Simulation summary

mBEEF gives rhombohedral manganese platinum sulfide MnPtS$_{2}$ (R$\bar{3}$m, rhombohedral) (ferromagnetic configuration) a density of states within about 0.4 eV of the Fermi level of 0.423 states/eV per atom, a spin polarisation near the Fermi level of -7.60 % and a largest spin moment on one atom of 2.102 μB.